Relaxed structures from a DFT study of a Si vacancy near the interface of Si2N2O on Si(001)

They can include metastable forms and reference structures, such as a clean host or a free molecule. Learned potentials proposed many of the starting structures, and made any amorphous part.

A periodic cell (H8N50O25Si160, charge -1, net moment 1 μB), relaxed in r2SCAN:
243
Lattice="11.5491 0 0 0 11.5491 0 -0.0578 0.2343 28.0609" pbc="T T T"
O 7.341 7.49 0.107
N 11.319 0.243 0.176
N 3.496 3.345 0.369
Si 9.491 3.925 0.735
Si 6.526 11.507 0.698
Si 1.372 0.346 0.913
Si 5.88 7.646 0.881
Si 1.355 7.778 0.916
Si 9.694 0.115 1.003
Si 5.092 3.712 0.952
Si 10.466 7.824 1.01
Si 2.067 4.033 1.152
Si 9.613 5.886 2.102
Si 5.948 9.66 2.124
Si 1.883 9.819 2.059
Si 5.799 1.84 2.16
Si 5.568 5.731 2.218
Si 9.521 2.083 2.275
Si 9.748 9.692 2.275
Si 1.653 2.103 2.434
Si 1.905 5.993 2.381
Si 3.875 9.778 3.411
Si 3.767 1.97 3.547
Si 7.636 5.837 3.476
Si 7.629 2.012 3.633
Si 11.46 5.803 3.631
Si 7.777 9.636 3.597
Si 0.081 9.764 3.647
Si 3.802 5.961 3.721
Si 11.351 2.072 3.782
Si 3.814 0.075 4.914
Si 7.655 3.969 4.94
Si 7.712 0.045 4.952
Si 11.508 0.097 5.043
Si 3.75 3.95 4.956
Si 7.678 7.726 4.952
Si 11.515 7.788 4.966
Si 3.824 7.918 4.965
Si 11.449 3.984 5.094
Si 1.918 0.118 6.332
Si 5.755 0.074 6.271
Si 5.703 3.952 6.265
Si 5.746 7.816 6.317
Si 1.834 4.035 6.419
Si 9.528 3.973 6.397
Si 1.883 7.835 6.356
Si 9.593 7.769 6.363
Si 9.596 11.579 6.396
Si 5.747 2.021 7.624
Si 5.639 5.848 7.641
Si 9.577 2.007 7.688
Si 1.903 2.056 7.677
Si 5.784 9.738 7.678
Si 1.881 9.759 7.718
Si 9.539 5.873 7.783
Si 9.674 9.666 7.795
Si 1.721 5.99 7.859
Si 3.836 2.046 9.011
Si 7.646 1.994 9.025
Si 11.521 2.062 9.017
Si 7.547 5.814 9.016
Si 3.746 5.861 9.048
Si 3.853 9.733 9.024
Si 7.687 9.695 9.064
Si 0.078 9.61 9.21
Si 11.265 6.091 9.419
Si 0.014 0.124 10.346
Si 3.846 0.14 10.373
Si 7.677 0.096 10.41
Si 3.785 3.927 10.429
Si 7.636 3.886 10.42
Si 11.49 3.95 10.44
Si 7.666 7.721 10.354
Si 3.823 7.789 10.36
Si 9.824 7.467 11.288
Si 1.779 7.833 11.481
Si 1.924 0.186 11.732
Si 5.739 7.713 11.702
Si 9.652 11.582 11.705
Si 5.744 0.116 11.771
Si 9.581 3.803 11.792
Si 1.864 3.93 11.827
Si 5.712 3.871 11.794
Si 9.761 9.46 12.73
Si 1.939 9.713 12.885
Si 9.586 5.821 12.987
Si 1.897 5.972 13.009
Si 5.741 9.656 12.976
Si 5.742 5.808 13.108
Si 9.656 1.893 13.184
Si 1.9 2.014 13.261
Si 5.726 1.995 13.255
Si 7.78 9.448 14.084
Si 0.032 9.781 14.207
Si 11.498 5.98 14.336
Si 3.795 9.678 14.301
Si 7.696 5.749 14.425
Si 7.741 1.888 14.527
Si 3.816 5.808 14.458
Si -0.024 2.019 14.681
Si 3.797 1.98 14.706
Si 7.721 11.277 15.517
Si -0.009 7.978 15.632
Si 7.628 7.716 15.689
Si 3.784 7.791 15.694
Si 0.015 4.186 15.815
Si 7.841 3.864 15.875
Si 3.822 11.42 15.883
Si 11.457 11.452 15.892
Si 3.814 4.011 16.057
Si 5.89 10.653 16.838
Si 9.574 8.198 16.885
Si 5.669 8.147 17.021
Si 1.863 7.855 17.058
Si 9.393 11.089 17.137
Si 5.907 3.666 17.195
Si 1.846 11.087 17.225
Si 9.755 4.406 17.297
Si 1.808 4.634 17.305
O 9.294 0.978 17.976
N 1.697 6.294 18.017
N 1.914 9.433 17.967
N 9.117 9.568 18.039
N 6.094 2.178 18.233
H 10.1 3.333 18.256
Si 9.783 6.568 18.449
O 5.342 7.253 18.409
O 1.5 3.5 18.479
N 1.943 0.651 18.575
N 6.313 4.678 18.609
Si 6.178 0.475 18.676
N 8.275 7.14 19.087
Si 1.735 2.195 19.399
Si 5.514 5.967 19.405
Si 8.861 1.44 19.458
Si 6.646 3.244 19.478
Si 8.313 8.837 19.463
N 11.031 7.041 19.637
N 4.873 11.197 19.558
Si 3.331 0.335 19.677
Si 1.126 6.548 19.667
Si 1.669 9.449 19.669
N 7.507 0.464 19.853
N 8.249 3 19.941
H 7.934 6.659 19.913
O 6.829 9.373 19.927
N 3.379 2.041 19.951
N 4.118 5.13 19.992
O 0.094 9.653 20.028
N 2.116 7.905 20.331
O 10.132 1.157 20.426
Si 4.124 3.403 20.649
N 2.537 10.628 20.59
Si 10.857 8.397 20.712
Si 5.517 10.007 20.724
O 5.717 3.102 20.823
N 1.347 5.307 20.775
O 6.273 6.467 20.822
N 0.815 2.479 20.925
N 9.238 8.789 20.935
Si 3.007 5.465 21.237
N 4.734 8.587 21.422
Si 7.491 0.335 21.571
Si 10.851 2.057 21.574
Si 8.436 3.259 21.654
O 10.048 3.486 21.766
Si 1.345 3.894 21.776
Si 3.081 8.125 21.797
N 3.063 3.868 21.867
N 6.018 11.14 21.968
H 7.7 4.439 22.092
Si 5.913 7.447 22.096
O -0.021 8.19 22.184
Si 2.424 10.779 22.265
N 8.704 10.978 22.333
N 8.034 1.771 22.47
N 3.057 6.577 22.512
Si 8.687 9.293 22.473
N 7.175 8.467 22.74
O 3.61 11.729 22.725
O 1.075 11.425 22.829
N 2.593 9.258 22.975
Si 5.133 0.325 23.213
N 10.748 1.418 23.202
Si 9.129 0.72 23.4
N 5.164 2.038 23.383
H 6.041 2.54 23.413
N 0.802 4.26 23.43
N 5.381 6.389 23.465
H 6.803 8.786 23.636
Si 11.097 8.077 23.744
Si 0.807 1.081 23.885
O 7.941 6.053 23.873
N 10.525 6.502 23.94
N 9.734 9.134 23.913
N 2.192 2.124 23.962
Si 3.772 5.976 23.991
Si 3.868 2.607 24.302
N 3.488 4.316 24.439
Si 11.313 5.103 24.42
Si 6.519 5.972 24.62
Si 2.197 9.362 24.633
Si 1.882 3.679 24.671
Si 9.205 5.946 24.831
N 0.879 8.221 24.841
N 5.407 11.362 24.816
H 1.784 10.7 24.934
N 8.516 11.577 24.904
N 9.87 4.356 25.022
H 5.228 10.414 25.12
O 6.53 4.478 25.246
Si 9.202 10.044 25.279
O 0.553 0.714 25.448
N 3.207 6.791 25.411
O 3.453 9.302 25.733
O 6.43 7.125 25.776
N 0.668 5.537 25.87
Si 1.508 6.989 25.877
N 4.118 2.079 25.974
Si 5.411 0.979 26.076
N 6.855 1.963 26.146
O 8.072 9.199 26.106
O 8.909 6.693 26.246
N 9.787 1.748 26.328
N 1.626 3.246 26.341
O 10.404 10.498 26.288
Si 8.25 0.989 26.376
Si 9.755 3.442 26.456
Si 10.971 0.486 26.551
Si 6.866 3.628 26.616
Si 7.693 7.715 26.612
Si 3.545 7.953 26.655
Si 2.936 2.443 27.157
Si 0.792 4.429 27.264
N 8.364 3.892 27.373
N 1.981 7.681 27.394
O 5.44 11.674 27.472
O 5.78 4.235 27.607
N 10.781 3.997 27.703
O 4.708 8.037 27.738
H 9.997 8.204 27.661
O 2.397 1.027 27.805
N 8.13 0.308 28.019

A periodic cell (H8N50O25Si160, charge -1, net moment 1 μB), relaxed in r2SCAN:
243
Lattice="11.5491 0 0 0 11.5491 0 -0.0578 0.2343 28.0609" pbc="T T T"
O 7.337 7.49 0.106
N 11.314 0.241 0.178
N 3.488 3.34 0.371
Si 9.485 3.922 0.736
Si 6.521 11.502 0.695
Si 1.367 0.344 0.916
Si 5.875 7.645 0.877
Si 1.353 7.775 0.918
Si 9.688 0.112 1.002
Si 5.083 3.707 0.953
Si 10.462 7.82 1.012
Si 2.06 4.028 1.157
Si 9.607 5.883 2.103
Si 5.943 9.658 2.122
Si 1.88 9.816 2.063
Si 5.79 1.831 2.158
Si 5.564 5.729 2.211
Si 9.51 2.077 2.277
Si 9.741 9.689 2.275
Si 1.651 2.097 2.444
Si 1.903 5.99 2.384
Si 3.874 9.774 3.415
Si 7.627 5.837 3.475
Si 3.773 1.951 3.555
Si 7.612 2.015 3.634
Si 11.455 5.798 3.629
Si 7.768 9.636 3.598
Si 0.073 9.763 3.647
Si 3.805 5.956 3.721
Si 11.34 2.065 3.782
Si 7.68 0.049 4.948
Si 3.808 0.057 4.936
Si 3.783 3.938 4.947
Si 7.651 3.971 4.943
Si 11.485 0.089 5.049
Si 7.665 7.725 4.951
Si 11.506 7.786 4.96
Si 3.838 7.914 4.966
Si 11.444 3.977 5.091
Si 1.895 0.101 6.342
Si 5.718 3.961 6.295
Si 1.887 7.818 6.332
Si 5.749 7.812 6.344
Si 5.747 11.599 6.309
Si 9.554 0.057 6.384
Si 1.861 3.99 6.369
Si 9.522 3.987 6.399
Si 9.58 7.776 6.354
Si 5.748 2.015 7.634
Si 1.904 2.047 7.678
Si 9.563 2.024 7.694
Si 5.698 5.859 7.693
Si 1.876 9.727 7.714
Si 5.792 9.708 7.741
Si 1.8 5.932 7.775
Si 9.534 5.89 7.783
Si 9.554 9.693 7.759
Si 3.834 2.039 9.017
Si 7.641 1.981 9.04
Si 11.518 2.11 9.013
Si 3.767 5.838 9.05
Si 3.826 9.722 9.049
Si 7.6 5.856 9.116
Si 11.511 9.765 9.097
Si 7.676 9.606 9.191
Si 11.387 6.032 9.25
Si 3.852 0.137 10.386
Si 0.001 0.203 10.359
Si 3.789 3.916 10.444
Si 7.639 3.874 10.429
Si 3.781 7.765 10.36
Si 7.687 11.63 10.425
Si 11.486 3.985 10.451
Si 7.767 7.656 10.609
Si 11.304 8.051 10.724
Si 1.929 0.191 11.735
Si 5.697 7.682 11.703
Si 1.881 7.818 11.734
Si 9.659 11.609 11.729
Si 5.753 0.102 11.783
Si 1.864 3.933 11.835
Si 5.713 3.865 11.809
Si 9.566 3.895 11.81
Si 9.886 9.407 12.587
Si 9.42 5.995 12.856
Si 5.777 9.629 12.972
Si 2 9.779 12.99
Si 5.702 5.794 13.137
Si 1.859 5.908 13.129
Si 9.663 1.947 13.176
Si 1.893 2.017 13.27
Si 5.728 1.984 13.261
Si 7.867 9.38 13.998
Si 0.035 9.81 14.214
Si 11.351 6.018 14.283
Si 7.681 5.709 14.424
Si 3.87 9.699 14.35
Si 7.749 1.869 14.523
Si 3.801 5.788 14.512
Si 3.799 1.976 14.711
Si 11.514 2.046 14.686
Si 7.767 11.224 15.457
Si -0.021 7.986 15.617
Si 7.638 7.693 15.664
Si 3.786 7.793 15.714
Si 11.514 4.227 15.789
Si 7.819 3.838 15.883
Si 3.855 11.434 15.918
Si 11.462 11.475 15.897
Si 3.791 3.991 16.086
Si 5.935 10.641 16.824
Si 9.57 8.193 16.879
Si 5.686 8.141 17.016
Si 1.849 7.856 17.054
Si 9.399 11.081 17.129
Si 5.893 3.65 17.202
Si 1.85 11.089 17.224
Si 9.731 4.397 17.304
Si 1.773 4.637 17.294
O 9.267 0.971 17.964
N 1.684 6.296 18.014
N 1.899 9.435 17.964
N 9.113 9.565 18.034
N 6.083 2.167 18.241
H 10.098 3.326 18.258
Si 9.778 6.565 18.446
O 5.356 7.249 18.407
O 1.462 3.495 18.464
N 1.938 0.652 18.575
N 6.307 4.668 18.612
Si 6.188 0.465 18.67
N 8.271 7.142 19.084
Si 1.725 2.198 19.39
Si 5.514 5.963 19.404
Si 8.856 1.435 19.452
Si 6.639 3.235 19.482
Si 8.31 8.838 19.46
N 4.872 11.193 19.541
N 11.026 7.041 19.637
Si 3.331 0.34 19.668
Si 1.12 6.549 19.665
Si 1.665 9.451 19.667
N 7.507 0.457 19.855
N 3.373 2.048 19.939
N 8.242 2.992 19.941
H 7.928 6.661 19.909
O 6.825 9.37 19.927
N 4.114 5.132 19.991
O 0.092 9.655 20.035
N 2.112 7.905 20.328
O 10.132 1.155 20.416
Si 4.119 3.405 20.645
N 2.541 10.63 20.586
Si 10.852 8.396 20.712
Si 5.511 10.004 20.716
O 5.71 3.099 20.828
N 1.343 5.306 20.772
O 6.272 6.462 20.823
N 0.812 2.478 20.924
N 9.234 8.79 20.933
Si 3.002 5.465 21.235
N 4.73 8.584 21.418
Si 7.485 0.332 21.57
Si 10.847 2.054 21.568
Si 8.432 3.256 21.651
O 10.044 3.482 21.762
Si 1.34 3.894 21.773
Si 3.077 8.124 21.794
N 3.059 3.867 21.866
N 6.009 11.139 21.963
H 7.698 4.436 22.089
Si 5.909 7.444 22.094
O -0.026 8.184 22.184
Si 2.421 10.779 22.26
N 8.697 10.975 22.335
N 8.029 1.768 22.47
N 3.051 6.577 22.511
Si 8.682 9.291 22.471
N 7.171 8.464 22.74
O 3.603 11.726 22.734
O 1.071 11.425 22.823
N 2.586 9.257 22.97
Si 5.129 0.322 23.212
N 10.743 1.415 23.198
Si 9.124 0.718 23.398
N 5.16 2.034 23.384
H 6.036 2.539 23.406
N 0.797 4.261 23.43
N 5.375 6.388 23.465
H 6.8 8.781 23.637
Si 11.092 8.074 23.743
Si 0.801 1.078 23.881
O 7.935 6.047 23.875
N 10.519 6.5 23.942
N 9.73 9.132 23.912
N 2.187 2.122 23.961
Si 3.766 5.975 23.99
Si 3.862 2.604 24.301
N 3.483 4.314 24.439
Si 11.309 5.101 24.422
Si 6.513 5.971 24.62
Si 2.191 9.36 24.628
Si 1.877 3.676 24.67
Si 9.2 5.943 24.833
N 0.875 8.219 24.84
N 5.407 11.359 24.814
H 1.777 10.698 24.93
N 8.515 11.576 24.904
N 9.866 4.353 25.024
H 5.228 10.411 25.118
O 6.522 4.478 25.25
Si 9.2 10.043 25.278
O 0.546 0.712 25.446
N 3.201 6.788 25.412
O 3.448 9.301 25.728
O 6.425 7.125 25.774
N 0.66 5.537 25.875
Si 1.503 6.988 25.878
N 4.112 2.075 25.973
Si 5.407 0.977 26.074
N 6.851 1.961 26.146
O 8.07 9.197 26.106
O 8.904 6.69 26.248
N 9.782 1.745 26.332
N 1.62 3.245 26.341
O 10.4 10.496 26.29
Si 8.246 0.987 26.375
Si 9.75 3.44 26.458
Si 10.966 0.484 26.552
Si 6.861 3.625 26.617
Si 7.689 7.715 26.611
Si 3.54 7.953 26.652
Si 2.93 2.44 27.156
Si 0.786 4.427 27.266
N 8.358 3.891 27.375
N 1.978 7.682 27.395
O 5.435 11.671 27.471
O 5.774 4.226 27.611
N 10.776 3.994 27.707
O 4.704 8.041 27.735
H 9.995 8.2 27.662
O 2.39 1.025 27.807
N 8.125 0.303 28.018

A periodic cell (H8N50O25Si160), relaxed in r2SCAN:
243
Lattice="11.5491 0 0 0 11.5491 0 -0.0578 0.2343 28.0609" pbc="T T T"
O 7.345 7.485 0.106
N 11.324 0.233 0.176
N 3.503 3.326 0.383
Si 9.497 3.917 0.734
Si 6.533 11.494 0.694
Si 1.377 0.334 0.908
Si 5.885 7.635 0.879
Si 1.363 7.765 0.915
Si 9.7 0.104 0.998
Si 5.098 3.694 0.966
Si 10.474 7.812 1.009
Si 2.072 4.019 1.157
Si 9.622 5.876 2.101
Si 5.959 9.646 2.126
Si 1.891 9.806 2.057
Si 5.808 1.813 2.177
Si 5.58 5.719 2.221
Si 9.529 2.069 2.273
Si 9.758 9.68 2.272
Si 1.659 2.084 2.436
Si 1.915 5.981 2.382
Si 3.884 9.762 3.408
Si 7.65 5.82 3.479
Si 3.771 1.947 3.553
Si 7.65 1.975 3.647
Si 11.469 5.787 3.628
Si 7.791 9.616 3.597
Si 0.091 9.747 3.644
Si 3.812 5.945 3.72
Si 11.355 2.048 3.783
Si 3.834 0.05 4.919
Si 7.656 3.943 4.932
Si 11.523 0.071 5.049
Si 3.757 3.932 4.952
Si 7.695 7.711 4.957
Si 11.528 7.771 4.962
Si 3.84 7.902 4.961
Si 7.755 11.553 4.979
Si 11.452 3.964 5.086
Si 1.932 0.106 6.333
Si 5.783 0.068 6.267
Si 5.707 3.941 6.262
Si 1.897 7.815 6.349
Si 5.762 7.808 6.314
Si 9.527 3.921 6.38
Si 1.835 4.011 6.407
Si 9.616 7.738 6.371
Si 9.65 11.512 6.449
Si 5.758 2.014 7.621
Si 5.632 5.842 7.635
Si 1.914 2.041 7.677
Si 9.583 1.966 7.692
Si 9.505 5.822 7.749
Si 1.957 9.738 7.711
Si 5.847 9.734 7.664
Si 1.72 5.965 7.842
Si 9.756 9.575 7.884
Si 7.651 1.981 9.026
Si 11.528 2.016 9.007
Si 3.846 2.055 9.006
Si 7.534 5.795 9.014
Si 3.736 5.864 9.041
Si 3.925 9.761 9.006
Si 7.727 9.681 9.083
Si 11.232 5.995 9.345
Si 0.253 9.563 9.316
Si 3.818 7.821 10.319
Si 0.045 0.113 10.393
Si 7.69 0.091 10.416
Si 3.866 0.159 10.374
Si 3.782 3.938 10.425
Si 7.627 3.874 10.421
Si 11.472 3.902 10.434
Si 7.639 7.704 10.352
Si 9.775 7.443 11.332
Si 1.746 8.047 11.391
Si 5.712 7.719 11.71
Si 9.656 11.576 11.718
Si 5.756 0.128 11.777
Si 1.956 0.267 11.753
Si 9.567 3.791 11.795
Si 5.702 3.874 11.794
Si 1.848 3.972 11.804
Si 9.743 9.461 12.748
Si 1.799 6.055 12.918
Si 1.93 9.812 12.914
Si 9.548 5.799 13.009
Si 5.733 9.667 12.974
Si 5.711 5.815 13.104
Si 9.654 1.891 13.193
Si 5.723 2.006 13.26
Si 1.9 2.083 13.277
Si 7.762 9.448 14.095
Si 0.012 9.805 14.22
Si 11.465 6.008 14.332
Si 3.797 9.694 14.308
Si 7.656 5.751 14.437
Si 3.755 5.861 14.4
Si 7.735 1.893 14.532
Si -0.03 2.04 14.688
Si 3.794 2.007 14.713
Si 7.708 11.283 15.52
Si -0.02 7.996 15.637
Si 7.616 7.72 15.699
Si 3.765 7.807 15.69
Si 0.013 4.21 15.809
Si 7.833 3.867 15.879
Si 3.806 11.441 15.885
Si 11.445 11.473 15.902
Si 3.792 4.053 16.032
Si 5.873 10.663 16.84
Si 9.564 8.21 16.889
Si 5.655 8.154 17.021
Si 1.851 7.867 17.064
Si 9.381 11.1 17.141
Si 5.895 3.687 17.191
Si 1.833 11.096 17.233
Si 9.749 4.424 17.292
Si 1.801 4.651 17.305
O 9.278 0.993 17.969
N 1.689 6.307 18.016
N 1.905 9.443 17.968
N 9.109 9.579 18.036
N 6.076 2.194 18.224
H 10.106 3.34 18.234
O 5.326 7.262 18.404
O 1.501 3.506 18.466
Si 9.779 6.579 18.453
N 1.935 0.659 18.577
N 6.305 4.693 18.602
Si 6.166 0.491 18.679
N 8.267 7.15 19.079
Si 1.73 2.206 19.398
Si 5.502 5.977 19.406
Si 8.853 1.452 19.455
Si 6.639 3.257 19.472
Si 8.306 8.845 19.466
N 11.026 7.047 19.636
N 4.864 11.204 19.554
Si 3.324 0.343 19.681
Si 1.121 6.556 19.673
Si 1.663 9.456 19.675
N 7.497 0.477 19.847
N 3.374 2.049 19.946
N 8.243 3.013 19.932
H 7.92 6.667 19.903
O 6.821 9.383 19.919
N 4.11 5.136 19.988
O 0.086 9.658 20.027
N 2.111 7.911 20.331
O 10.127 1.166 20.417
Si 4.119 3.409 20.648
N 2.532 10.634 20.593
Si 10.851 8.403 20.715
Si 5.51 10.011 20.723
O 5.713 3.111 20.817
N 1.342 5.311 20.774
O 6.268 6.475 20.816
N 0.81 2.487 20.92
N 9.232 8.793 20.933
Si 3.002 5.469 21.237
N 4.73 8.59 21.42
Si 7.486 0.341 21.567
Si 10.845 2.063 21.569
Si 8.431 3.268 21.65
O 10.044 3.493 21.759
Si 1.34 3.898 21.777
Si 3.078 8.129 21.8
N 3.059 3.872 21.866
N 6.014 11.145 21.964
H 7.695 4.446 22.087
Si 5.91 7.45 22.097
O -0.025 8.19 22.183
Si 2.422 10.782 22.269
N 8.7 10.982 22.328
N 8.033 1.776 22.463
N 3.055 6.58 22.512
Si 8.683 9.298 22.473
N 7.172 8.471 22.74
O 3.608 11.729 22.73
O 1.072 11.428 22.829
N 2.589 9.26 22.977
Si 5.133 0.326 23.214
N 10.746 1.423 23.197
Si 9.127 0.724 23.395
N 5.164 2.039 23.38
H 6.042 2.54 23.413
N 0.801 4.261 23.431
N 5.38 6.389 23.464
H 6.799 8.79 23.636
Si 11.095 8.077 23.745
Si 0.805 1.085 23.882
O 7.939 6.049 23.875
N 10.524 6.502 23.943
N 9.732 9.135 23.91
N 2.192 2.126 23.961
Si 3.772 5.976 23.99
Si 3.868 2.606 24.301
N 3.489 4.316 24.439
Si 11.312 5.102 24.422
Si 6.518 5.974 24.622
Si 2.196 9.363 24.636
Si 1.883 3.68 24.672
Si 9.204 5.944 24.832
N 0.879 8.22 24.843
N 5.412 11.36 24.815
H 1.784 10.701 24.937
N 8.52 11.579 24.901
N 9.87 4.355 25.024
H 5.233 10.411 25.117
O 6.525 4.483 25.26
Si 9.203 10.045 25.277
O 0.553 0.717 25.446
N 3.208 6.789 25.411
O 3.452 9.301 25.738
O 6.428 7.131 25.774
N 0.673 5.531 25.871
Si 1.51 6.987 25.875
N 4.122 2.075 25.973
Si 5.416 0.976 26.075
N 6.86 1.961 26.148
O 8.076 9.2 26.109
O 8.908 6.691 26.247
N 9.79 1.745 26.335
N 1.635 3.243 26.345
O 10.406 10.496 26.287
Si 8.254 0.987 26.374
Si 10.974 0.482 26.549
Si 9.759 3.44 26.457
Si 6.87 3.625 26.62
Si 7.694 7.716 26.609
Si 3.548 7.95 26.655
Si 2.942 2.434 27.157
Si 0.798 4.424 27.265
N 8.369 3.889 27.378
N 1.984 7.674 27.395
O 5.444 11.671 27.474
O 5.787 4.214 27.625
N 10.787 3.991 27.706
O 4.706 8.029 27.746
H 10.006 8.192 27.66
O 2.402 1.017 27.804
N 8.135 0.299 28.019

A periodic cell (H8N50O25Si160, charge +1, net moment 1 μB), relaxed in r2SCAN:
243
Lattice="11.5491 0 0 0 11.5491 0 -0.0578 0.2343 28.0609" pbc="T T T"
O 7.344 7.486 0.108
N 11.315 0.246 0.176
N 3.49 3.347 0.364
Si 9.484 3.93 0.718
Si 6.526 11.506 0.686
Si 1.367 0.351 0.903
Si 5.085 3.717 0.935
Si 5.882 7.645 0.87
Si 1.354 7.782 0.904
Si 9.69 0.12 0.993
Si 10.465 7.829 0.997
Si 2.063 4.04 1.139
Si 1.883 9.824 2.044
Si 5.794 1.845 2.145
Si 9.608 5.891 2.084
Si 5.947 9.66 2.111
Si 5.567 5.731 2.203
Si 9.516 2.09 2.262
Si 9.746 9.695 2.261
Si 1.652 2.112 2.421
Si 1.904 5.999 2.368
Si 3.876 9.782 3.392
Si 3.767 1.974 3.528
Si 7.631 5.84 3.456
Si 7.621 2.026 3.614
Si 11.457 5.805 3.608
Si 7.775 9.642 3.58
Si 0.081 9.77 3.626
Si 3.801 5.961 3.703
Si 11.348 2.079 3.762
Si 3.816 0.078 4.893
Si 7.691 0.058 4.92
Si 3.763 3.951 4.935
Si 7.657 3.979 4.926
Si 7.664 7.727 4.926
Si 11.511 7.792 4.934
Si 3.829 7.919 4.939
Si 11.504 0.102 5.019
Si 11.452 3.989 5.074
Si 1.915 0.129 6.303
Si 5.748 0.081 6.259
Si 9.577 0.075 6.346
Si 5.71 3.955 6.255
Si 1.883 7.826 6.315
Si 5.742 7.819 6.304
Si 9.585 7.774 6.319
Si 1.845 4.017 6.385
Si 9.537 3.982 6.378
Si 5.75 2.027 7.612
Si 5.665 5.854 7.63
Si 9.571 2.024 7.677
Si 1.906 2.053 7.666
Si 1.893 9.749 7.667
Si 5.763 9.74 7.662
Si 9.577 9.696 7.702
Si 9.544 5.894 7.752
Si 1.766 5.976 7.808
Si 3.84 2.046 8.995
Si 7.646 2.006 9.016
Si 11.521 2.077 8.997
Si 3.768 5.826 9.034
Si 7.574 5.815 9.014
Si -0.012 9.802 9.009
Si 3.834 9.754 9.016
Si 7.657 9.717 9.058
Si 11.331 6.042 9.322
Si 7.702 7.736 10.328
Si 3.873 7.779 10.302
Si 3.851 0.15 10.369
Si 7.669 0.114 10.405
Si -0.015 0.162 10.362
Si 3.806 3.913 10.433
Si 7.65 3.891 10.419
Si 11.501 3.953 10.442
Si 9.842 7.522 11.361
Si 1.925 0.198 11.711
Si 5.785 7.71 11.723
Si 9.628 11.605 11.718
Si 5.743 0.127 11.772
Si 9.59 3.814 11.791
Si 1.882 3.888 11.818
Si 5.73 3.863 11.797
Si 2.151 7.771 11.841
Si 9.738 9.503 12.77
Si 1.892 9.783 12.943
Si 9.61 5.823 12.999
Si 5.737 9.666 12.969
Si 1.923 5.838 13.138
Si 5.766 5.796 13.115
Si 9.654 1.911 13.197
Si 1.893 1.997 13.276
Si 5.729 1.995 13.266
Si 7.762 9.449 14.112
Si 3.814 9.65 14.318
Si -0.006 9.784 14.263
Si 7.717 5.748 14.441
Si 11.488 5.97 14.389
Si 7.739 1.892 14.542
Si 3.882 5.776 14.52
Si -0.03 2.016 14.697
Si 3.799 1.968 14.711
Si 7.712 11.283 15.535
Si 7.627 7.712 15.705
Si 3.784 7.776 15.718
Si -0.011 7.97 15.664
Si 7.846 3.862 15.893
Si 0.008 4.169 15.85
Si 3.807 11.412 15.892
Si 11.446 11.463 15.924
Si 3.815 3.978 16.093
Si 9.568 8.193 16.907
Si 5.88 10.647 16.851
Si 5.672 8.143 17.041
Si 1.862 7.849 17.085
Si 5.912 3.659 17.215
Si 1.836 11.08 17.247
Si 9.383 11.087 17.159
Si 9.75 4.398 17.328
Si 1.806 4.632 17.33
O 9.284 0.98 17.978
N 1.694 6.291 18.027
N 1.913 9.427 17.973
N 9.113 9.563 18.043
N 6.098 2.176 18.236
H 10.099 3.316 18.273
O 5.336 7.243 18.41
O 1.499 3.49 18.485
Si 9.78 6.561 18.473
N 1.944 0.647 18.579
N 6.314 4.676 18.614
Si 6.174 0.478 18.695
N 8.267 7.138 19.087
Si 1.733 2.189 19.415
Si 5.508 5.96 19.419
Si 8.859 1.44 19.468
Si 6.649 3.241 19.491
Si 8.306 8.832 19.479
N 11.027 7.037 19.645
N 4.87 11.189 19.556
Si 3.331 0.33 19.689
Si 1.122 6.546 19.687
Si 1.664 9.445 19.682
N 7.505 0.46 19.855
N 8.251 2.999 19.945
H 7.913 6.657 19.91
O 6.82 9.371 19.915
N 3.38 2.035 19.951
N 4.113 5.122 19.993
O 0.084 9.649 20.017
N 2.111 7.901 20.335
O 10.136 1.15 20.423
N 2.532 10.624 20.594
Si 4.122 3.395 20.659
Si 10.852 8.399 20.722
Si 5.514 9.999 20.732
O 5.716 3.096 20.827
N 1.345 5.297 20.778
O 6.274 6.463 20.823
N 0.815 2.471 20.929
N 9.232 8.784 20.941
Si 3.004 5.457 21.244
N 4.73 8.578 21.418
Si 7.489 0.331 21.578
Si 10.85 2.049 21.578
Si 8.439 3.259 21.663
O 10.052 3.482 21.763
Si 1.341 3.886 21.784
Si 3.08 8.12 21.806
N 3.061 3.86 21.871
N 6.014 11.137 21.967
H 7.703 4.439 22.096
Si 5.91 7.441 22.103
O -0.019 8.2 22.187
Si 2.422 10.777 22.271
N 8.704 10.974 22.333
N 8.036 1.767 22.469
N 3.052 6.572 22.514
Si 8.683 9.291 22.482
N 7.166 8.473 22.739
O 3.608 11.735 22.712
O 1.071 11.419 22.83
N 2.598 9.257 22.98
Si 5.129 0.325 23.213
N 10.747 1.413 23.204
Si 9.129 0.715 23.403
N 5.163 2.037 23.38
H 6.042 2.535 23.427
N 0.798 4.255 23.43
N 5.377 6.386 23.465
H 6.78 8.81 23.623
Si 11.096 8.08 23.748
Si 0.806 1.076 23.887
O 7.938 6.059 23.87
N 10.525 6.504 23.934
N 9.73 9.131 23.918
N 2.19 2.12 23.96
Si 3.77 5.972 23.995
Si 3.865 2.605 24.299
N 3.484 4.313 24.44
Si 11.309 5.103 24.415
Si 6.518 5.97 24.618
Si 2.199 9.365 24.637
Si 1.878 3.675 24.67
Si 9.204 5.95 24.826
N 0.878 8.227 24.844
N 5.4 11.358 24.813
H 1.796 10.707 24.934
N 8.513 11.574 24.904
N 9.866 4.358 25.016
H 5.224 10.409 25.117
O 6.53 4.471 25.235
Si 9.197 10.041 25.284
N 3.205 6.789 25.412
O 0.552 0.709 25.45
O 3.455 9.302 25.737
O 6.424 7.116 25.781
N 0.664 5.538 25.866
Si 1.506 6.99 25.873
N 4.115 2.078 25.972
Si 5.406 0.976 26.072
N 6.85 1.96 26.146
O 8.064 9.198 26.109
O 8.911 6.694 26.244
N 9.783 1.747 26.328
N 1.619 3.243 26.339
O 10.396 10.497 26.296
Si 8.246 0.99 26.369
Si 9.751 3.442 26.447
Si 10.966 0.484 26.547
Si 6.862 3.627 26.606
Si 7.69 7.712 26.608
Si 3.546 7.951 26.652
Si 2.932 2.442 27.148
Si 0.785 4.431 27.254
N 8.359 3.892 27.367
N 1.981 7.68 27.393
O 5.435 11.672 27.471
O 5.777 4.24 27.598
H 9.996 8.208 27.649
N 10.776 3.998 27.699
O 4.704 8.037 27.741
O 2.397 1.028 27.805
N 8.127 0.308 28.018
